Q: What does r2SCAN+U give for Cu₅Mn₂(PO₄)₄(OH)₂ [P1̄, no. 2]?
A: The computed E_g^dir is 1.77 eV.

Task: estimate the HSE06 result for La₂Cu₂O₂TeSe [P4mm, no. 99].
Answer: computed E_g^dir 2.34 eV, bandgap calculated with spin–orbit coupling (SOC) 2.16 eV and computed minimum direct band gap with spin-orbit coupling 2.16 eV

Task: estimate the HSE06 result for Ba4CaCu2Cr4F28 [C2].
Answer: computed E_g^dir 1.38 eV

Task: estimate the HSE06 result for Rb₃SmY₂S₆ [C2/m, no. 12] (remark: 4f levels left out).
Answer: computed E_g^dir 3.58 eV

Task: estimate the r2SCAN result for NaSn₂ [C2/m, no. 12].
Answer: computed E_g^dir 0.36 eV and bandgap calculated with spin–orbit coupling (SOC) 0.09 eV

Task: estimate the HSE06 result for C₉H₁₁ClN₂O [P1̄, no. 2].
Answer: computed E_g^dir 3.69 eV and bandgap calculated with spin–orbit coupling (SOC) 3.67 eV

Q: What does HSE06 give for C₅H₃BrN₂S [P2₁/c, no. 14]?
A: The computed E_g^dir is 4.27 eV and the bandgap calculated with spin–orbit coupling (SOC) is 4.23 eV.

Q: What does HSE06 give for SrLaCuSeS₂ [Cmcm, no. 63]?
A: The computed E_g^dir is 2.38 eV and the bandgap calculated with spin–orbit coupling (SOC) is 2.23 eV.

Q: What does HSE06 give for ordered K₀.₈Na₀.₂I [R3̄m, no. 166]?
A: The computed E_g^dir is 4.91 eV, the bandgap calculated with spin–orbit coupling (SOC) is 4.57 eV and the computed minimum direct band gap with spin-orbit coupling is 4.57 eV.

Q: What does HSE06 give for BaCo₂(PO₄)₂ [P2₁/c, no. 14]?
A: The computed E_g^dir is 5.06 eV.

Q: What does HSE06 give for K₅OI₂Br [Immm, no. 71]?
A: The computed E_g^dir is 2.63 eV, the bandgap calculated with spin–orbit coupling (SOC) is 2.63 eV and the computed minimum direct band gap with spin-orbit coupling is 2.63 eV.

Task: estimate the HSE06 result for C6H10Br4FeN2 [P21/m].
Answer: computed E_g^dir 0.89 eV

Task: estimate the r2SCAN+rVV10 result for C₁₄H₁₄CdCl₂N₂O [P1̄, no. 2].
Answer: computed E_g^dir 2.12 eV

Q: What does HSE06 give for C₆H₈NNaO₅ [Ima2, no. 46]?
A: The computed E_g^dir is 2.84 eV and the bandgap calculated with spin–orbit coupling (SOC) is 2.78 eV.

Task: estimate the HSE06 result for KYbBi [P4/nmm, no. 129].
Answer: computed E_g^dir 1.35 eV, bandgap calculated with spin–orbit coupling (SOC) 0.86 eV and computed minimum direct band gap with spin-orbit coupling 0.86 eV

Q: What does HSE06 give for Ba3InP3 [Pnma]?
A: The computed E_g^dir is 1.20 eV and the bandgap calculated with spin–orbit coupling (SOC) is 1.19 eV.

Q: What does HSE06 give for Tl₂AgPu₃O₁₂ [C2/m, no. 12]?
A: The computed E_g^dir is 1.94 eV.

Task: estimate the HSE06 result for Ba2La4CuPtO10 [Cmmm].
Answer: computed E_g^dir 3.36 eV and bandgap calculated with spin–orbit coupling (SOC) 3.24 eV

Q: What does HSE06 give for Na₂Mn₂VSe₄ [C2/m, no. 12]?
A: The computed E_g^dir is 2.62 eV.

Task: estimate the HSE06 result for SrGa2O(BO3)2 [R32].
Answer: computed E_g^dir 5.75 eV and bandgap calculated with spin–orbit coupling (SOC) 5.71 eV

Task: estimate the HSE06 result for ordered K₀.₇₅Na₀.₂₅Br [Cmmm, no. 65].
Answer: computed E_g^dir 5.53 eV, bandgap calculated with spin–orbit coupling (SOC) 5.35 eV and computed minimum direct band gap with spin-orbit coupling 5.35 eV

Task: estimate the r2SCAN result for MgInIO6 [P-31c].
Answer: computed E_g^dir 2.60 eV and bandgap calculated with spin–orbit coupling (SOC) 2.57 eV

Q: What does HSE06 give for Rb2PtNp3O12 [R-3m]?
A: The computed E_g^dir is 2.57 eV.

Q: What does HSE06 give for Li₂CaPaF₈ [I4̄, no. 82]?
A: The computed E_g^dir is 3.36 eV.

Q: What does HSE06 give for Ag₂CoAlF₇ [P1̄, no. 2]?
A: The computed E_g^dir is 3.26 eV.

Task: estimate the r2SCAN result for Li4As2O7 [P-1].
Answer: computed E_g^dir 4.77 eV

Q: What does HSE06 give for Sr(BF₄)₂ [P3̄m1, no. 164]?
A: The computed E_g^dir is 10.30 eV and the bandgap calculated with spin–orbit coupling (SOC) is 10.20 eV.

Q: What does r2SCAN give for Al2SiS [I-42d]?
A: The computed E_g^dir is 1.81 eV.

Task: estimate the HSE06 result for TlFeSbF₆ [P1, no. 1].
Answer: computed E_g^dir 3.79 eV and bandgap calculated with spin–orbit coupling (SOC) 3.57 eV

Q: What does HSE06 give for Ba₂SnTe₂F₂ [P4̄m2, no. 115]?
A: The computed E_g^dir is 1.79 eV, the bandgap calculated with spin–orbit coupling (SOC) is 1.28 eV and the computed minimum direct band gap with spin-orbit coupling is 1.73 eV.

Task: estimate the HSE06 result for Rb₂K₂PuO₆ [C2/m, no. 12].
Answer: computed E_g^dir 2.66 eV, bandgap calculated with spin–orbit coupling (SOC) 2.19 eV and computed minimum direct band gap with spin-orbit coupling 2.19 eV

Task: estimate the r2SCAN result for Nb12O29(SeO4) [C2].
Answer: computed E_g^dir 2.66 eV